Calculated properties

Mn2Co5Sn (P4/mmm)
functional: r²SCAN
compression modulus: 179 GPa

aragonite-type SrCO3
functional: r²SCAN
compression modulus: 65 GPa
experimental value: bulk modulus 58 GPa (strontianite, isothermal, pressure derivative assumed 4, DAC compression)

LiCaGe3 (P-3m1)
functional: GGA-PBEsol
compression modulus: 50 GPa

NbIr2Zn (I4/mmm)
functional: r²SCAN
compression modulus: 262 GPa

TaFe4P2 (P42/mnm)
functional: r²SCAN
compression modulus: 199 GPa

Re2Si (Pnma)
functional: r²SCAN
compression modulus: 319 GPa

PdVSe4 (P-3m1)
functional: GGA-PBEsol
compression modulus: 51 GPa

Ni3Pd6Te (C2/m)
functional: r²SCAN
compression modulus: 162 GPa